Calculated properties

hydroxylated (-111) surface of monoclinic HfO2 with terminal and bridging OH coverages of 2.3 and 2.3 nm⁻², respectively, reaction MoOCl4 → MoOCl3* + Cl*, 1.31 nm² of surface per supercell by rev-vdW-DF2//r2SCAN+rVV10 (remark: not checked against measurements; other bonds change too) => E(adsorbed products) − E(separated reactants) -2.27 eV
(101)-oriented α-cristobalite SiO2 with surface Si–H species at an areal density of 4.9 nm⁻², reaction Si-H* + Hf(NEtMe)4 → Si-Hf(NEtMe)3* + HNEtMe (Hf(NEtMe)4 = tetrakis(ethylmethylamido)hafnium), 1.63 nm² of surface per supercell by optB88-vdW//r2SCAN+rVV10 (remark: r2SCAN+rVV10 missed its lab check on barriers) => activation barrier relative to the adsorbed state 1.26 eV, TS energy relative to separated reactants 0.30 eV
clean ruthenium (0001) surface, reaction C8H17S* → C8H16 + SH* at a full inhibitor layer of 1-octanethiol (bound by OctSH → C8H17S* + ½ H2; 5.7 per nm²), 1.57 nm² of surface per supercell by r2SCAN+rVV10 => H–S separation at the saddle point for the bond that forms 1.59 Å, S–C separation at the saddle point for the bond that breaks 3.37 Å, C–H separation at the saddle point for the bond that breaks 1.43 Å, lower bound on the saddle-point imaginary frequency 910 cm-1
clean tungsten (110) surface, reaction [C4H9S]* + MoCl5 → Cl* + [C4H9S]MoCl4 at a full inhibitor layer of butanethiol (bound by BuSH → C4H9S* + ½ H2; 6.1 per nm²), less one molecule per cell,, 1.48 nm² of surface per supercell by rev-vdW-DF2//r2SCAN+rVV10 (remark: not checked against measurements; from a constrained structure, not a true saddle; the reference layer relaxed to a lower form; the top may be a constrained point on the way into the layer) => TS energy relative to separated reactants -0.54 eV
model of the native oxide film on cobalt, wurtzite CoO(0001) with bridging OH at a surface density of 5.7 nm⁻², reaction O-H* + Mo(NtBu)2(NMe2)2 → O-Mo(NtBu)(NHtBu)(NMe2)2* (Mo(NtBu)2(NMe2)2 = bis(tert-butylimido)bis(dimethylamido)molybdenum), 1.40 nm² of surface per supercell by r2SCAN+rVV10 (remark: not checked against measurements) => E(adsorbed products) − E(separated reactants) -2.22 eV
bare TiN(100), reaction [C4H9S]* + RuCpEt(CO)2 → [C4H9S]Ru(C5H5)Et(CO)* + CO (RuCpEt(CO)2 = dicarbonyl(cyclopentadienyl)(ethyl)ruthenium) at a full inhibitor layer of butanethiol (bound by BuSH → C4H9S* + ½ H2; 5.6 per nm²), 1.78 nm² cell by optB88-vdW//r2SCAN+rVV10 (remark: not checked against measurements; from a constrained structure, not a true saddle; the reference layer relaxed to a lower form) => TS energy relative to separated reactants 4.95 eV
Cu2O(100) with 5.6 bridging OH per nm² (a model of copper's native oxide), carrying the product of O-H* + RuCpEt(CO)2 → O-RuEt(CO)2* + CpH, reaction RuEt(CO)2* + H2 → RuH(CO)2* + C2H6, surface cell area 1.43 nm², p = 10 Pa by transition-state theory on r2SCAN+rVV10 (remark: not checked against measurements; its electronic state is in doubt; the path was followed in a higher electronic state; the precursor's own reaction is doubtful) => kB T² d ln k_des/dT for the gaseous product at 250 °C 0.24 eV, log₁₀ of the Arrhenius prefactor for desorption of the gaseous reaction product, in s⁻¹, at 250 °C 14.2, log10 of the rate coefficient for desorption of the gaseous product in s⁻¹ at 250 °C 11.9
amorphous Al2O3 with 7.2 OH per 100 Å² of surface, MoCl5 adsorbed on a full inhibitor layer of (dimethylamino)dimethyl(3,3,3-trifluoropropyl)silane (bound by SiMe2(C2H4CF3)(NMe2) + H* → SiC5H10F3* + C2H7N; 1.8 per nm²), less one molecule per cell,, 1.11 nm² of surface per supercell by rev-vdW-DF2//r2SCAN+rVV10 (remark: not checked against measurements; one patch of a glass that a learned potential made; the slab has a lower form) => adsorption energy of the intact molecule, negative when bound -1.90 eV
clean copper (111) surface, reaction Ru(chd)(CO)3 → Ru(chd)(CO)2* + CO* (Ru(chd)(CO)3 = tricarbonyl(1,3-cyclohexadiene)ruthenium) at a full inhibitor layer of 3-hexyne (bound by hexyne → C6H9* + ½ H2; 2.7 per nm²), surface cell area 1.48 nm², p = 10 Pa by transition-state theory on optB88-vdW//r2SCAN+rVV10 (remark: not checked against measurements; the product can fall back, so it assumes a further step that takes 1 s; with estimated vibrations) => log10 of the site-normalized net reaction rate in s⁻¹ at 150 °C, with competing channels neglected -15.4, log10 of the site-normalized net reaction rate in s⁻¹ at 250 °C, with competing channels neglected -15.2, log10 of the site-normalized net reaction rate in s⁻¹ at 350 °C, with competing channels neglected -15.0
Si(100)-(2×1):Cl with one Cl per dimer atom, reaction Hf(MeCp)2Me(OMe) → HfC13H17O(Cl)* + CH3* (in which the surface's Si-Cl bond parts, with what it took from the surface in brackets; Hf(MeCp)2Me(OMe) = methoxo(methyl)bis(methylcyclopentadienyl)hafnium), 1.18 nm² of surface per supercell by rev-vdW-DF2//r2SCAN+rVV10 (remark: not checked against measurements; a product has no bond to the surface, and might desorb) => E(adsorbed products) − E(separated reactants) -1.73 eV
amorphous Si3N4 film surface with NH2 and NH site densities of 4.3 and 4.3 nm⁻², respectively, reaction N-H* + Hf(NMe2)4 → N-Hf(NMe2)3* + HNMe2 (Hf(NMe2)4 = tetrakis(dimethylamido)hafnium) at a full inhibitor layer of pinacolborane (bound by HBpin + H* → BC6H12O2* + H2; 1.7 per nm²), less one molecule per cell,, surface cell area 1.16 nm², p = 10 Pa by transition-state theory on optB88-vdW//r2SCAN+rVV10 (remark: not checked against measurements; crowded by its periodic images; its edge-sharing tetrahedra may be unusually reactive; one patch of a glass that a learned potential made; the slab has a lower form; with estimated vibrations) => log10 of the site-normalized net reaction rate in s⁻¹ at 150 °C, with competing channels neglected 4.1, log10 of the site-normalized net reaction rate in s⁻¹ at 250 °C, with competing channels neglected 3.6, log10 of the site-normalized net reaction rate in s⁻¹ at 350 °C, with competing channels neglected 1.9
H-covered Si0.5Ge0.5(100)-(2×1) in which both atoms of every dimer carry one H each, reaction Si-H* + Hf(NMe2)4 → Si-NMe2* + HfH(NMe2)3 (Hf(NMe2)4 = tetrakis(dimethylamido)hafnium), 1.22 nm² of surface per supercell by rev-vdW-DF2//r2SCAN+rVV10 (remark: r2SCAN+rVV10 missed its lab check on barriers; an approximate top, which may be no true saddle; one random arrangement of the alloy) => activation barrier relative to the adsorbed state 0.73 eV, TS energy relative to separated reactants 0.10 eV
bare cubic TaN(100), distorted, inhibitor layer of bis(dimethylamino)dimethylsilane (bound by SiMe2(NMe2)2 → SiC4H12N* + C2H6N*), 1.54 nm² cell, 0.6 molecules per nm² by r2SCAN+rVV10 (remark: its electronic state is in doubt) => covered area fraction (van der Waals spheres) 0.41, maximum pinhole diameter 6.9 Å, mean h_top of the molecules, measured from the surface 4.1 Å
disordered RuO2 adlayer on Ru(0001) with surface OH coverage of 3.8 per nm² (model of native RuOx on Ru), reaction O-H* + Ti(NMe2)4 → O-Ti(NMe2)3* + HNMe2 (Ti(NMe2)4 = tetrakis(dimethylamido)titanium), surface cell area 1.57 nm², p = 10 Pa by transition-state theory on rev-vdW-DF2//r2SCAN+rVV10 (remark: this method missed its lab check on sticking probabilities; a structure isn't fully relaxed; includes a change of the surface's moments; includes a rearrangement of the surface; its electronic state is in doubt; one patch of a glass that a learned potential made) => log10 of the site-normalized net reaction rate in s⁻¹ at 150 °C, with competing channels neglected 4.2, log10 of the site-normalized net reaction rate in s⁻¹ at 250 °C, with competing channels neglected 4.2, log10 of the site-normalized net reaction rate in s⁻¹ at 350 °C, with competing channels neglected 4.1, log10 of the site-normalized net reaction rate in s⁻¹ at 450 °C, with competing channels neglected 4.1
clean W(110) vs. amorphous HfO2 with 6.7 OH/nm², initial uptake of tris(cyclopentadienyl)lanthanum with no inhibitor, precursor supplied at 10 Pa by transition-state theory on optB88-vdW//r2SCAN+rVV10 (no better than guessing on published processes) (remark: r2SCAN+rVV10 missed its lab check on sticking probabilities; first steps on ideal surfaces, not a film's selectivity; one patch of a glass that a learned potential made; this approach missed its lab check on selectivity; uptake on W(110) may be too high) => orders of magnitude by which uptake on W(110) is faster than on HfO2 at 150 °C 0.0, orders of magnitude by which uptake on W(110) is faster than on HfO2 at 250 °C 0.0, orders of magnitude by which uptake on W(110) is faster than on HfO2 at 350 °C 0.0
clean iridium (111) surface, reaction MoF6 → MoF5* + F*, 1.02 nm² of surface per supercell by rev-vdW-DF2//r2SCAN+rVV10 (remark: not checked against measurements; the product is barely a minimum) => E(adsorbed products) − E(separated reactants) -0.14 eV
a-Ta2O5/O-Ru(EtCp)* with 4.7 OH nm⁻², formed via O-H* + Ru(EtCp)(dmpd) → O-Ru(EtCp)* + Hdmpd, reaction Ru(EtCp)* + H2 → RuH* + EtCpH, surface cell area 1.27 nm², p = 10 Pa by transition-state theory on ωB97M-V//r2SCAN+rVV10 (remark: not checked against measurements; a bond of the adsorbed molecule is much longer than in the gas; from a constrained structure, not a true saddle; one patch of a glass that a learned potential made; the precursor's own reaction is doubtful; the slab has a lower form; with estimated vibrations) => decadic logarithm of the rate coefficient in s⁻¹ for reaction out of the adsorbed state at 250 °C 4.2
amorphous MoO3 with 4.1 OH per nm² (a model of molybdenum's native oxide), carrying the product of O-H* + Ru(acac)2(CO)2 → O-Ru(acac)(CO)2* + Hacac, reaction Ru(acac)(CO)2* + H2 → RuH(CO)2* + Hacac, 1.46 nm² cell, gas at 10 Pa by transition-state theory on rev-vdW-DF2//r2SCAN+rVV10 (remark: not checked against measurements; a lower path may exist; one patch of a glass that a learned potential made; the precursor's own reaction is doubtful) => log10 of the site-normalized net reaction rate in s⁻¹ at 150 °C, with competing channels neglected -18.4, log10 of the site-normalized net reaction rate in s⁻¹ at 250 °C, with competing channels neglected -14.1, log10 of the site-normalized net reaction rate in s⁻¹ at 350 °C, with competing channels neglected -11.1, log10 of the site-normalized net reaction rate in s⁻¹ at 450 °C, with competing channels neglected -9.0
NiAl (110), bare, reaction Ru(EtCp)2 → C14H17Ru* + H* (by C-H scission; Ru(EtCp)2 = bis(ethylcyclopentadienyl)ruthenium) at a full inhibitor layer of aniline (bound by aniline → C6H6N* + ½ H2; 4.3 per nm²), surface cell area 0.92 nm², p = 10 Pa by transition-state theory on r2SCAN+rVV10 (remark: not checked against measurements; from a constrained structure, not a true saddle; with estimated vibrations) => Arrhenius parameter Ea for the rate constant from the adsorbed state at 250 °C 3.76 eV, base-10 logarithm of the Arrhenius A factor for reaction from the adsorbed precursor state in s⁻¹ at 250 °C 14.0, decadic logarithm of the rate coefficient in s⁻¹ for reaction out of the adsorbed state at 250 °C -22.2, log10 of the fraction of impinging molecules that react at 250 °C -34.2
a-WO3 surface (4.1 OH nm⁻²) representing the native oxide of tungsten, reaction O-[C5H13O2Si]* + MoO2Cl2 → O-MoO2Cl* + [C5H13O2Si]Cl at a full inhibitor layer of trimethoxy(propyl)silane (bound by Si(nPr)(OMe)3 + H* → SiC5H13O2* + CH4O; 2.0 per nm²), 1.46 nm² of surface per supercell by optB88-vdW//r2SCAN+rVV10 (remark: not checked against measurements; an unconfirmed saddle; one patch of a glass that a learned potential made) => TS energy relative to separated reactants 0.96 eV, activation barrier relative to the adsorbed state 1.71 eV
H/4H-SiC(0001) (one H on every first-layer Si), reaction Si-H* + Ru(PhEt)(Et-chd) → Si-Ru(PhEt)(Et-chd·H)* (Ru(PhEt)(Et-chd) = (1-ethyl-1,4-cyclohexadiene)(ethylbenzene)ruthenium), surface cell area 0.98 nm², p = 10 Pa by transition-state theory on HSE06-D3(BJ)//r2SCAN+rVV10 (remark: r2SCAN+rVV10 missed its lab check on sticking probabilities; a lower path may exist; crowded by its periodic images; its electronic state is in doubt; on the hexagonally stacked one of this polytype's two terraces; the path was followed in a higher electronic state; the saddle may be that of another motion; with estimated vibrations) => decadic logarithm of the rate coefficient in s⁻¹ for reaction out of the adsorbed state at 250 °C -16.7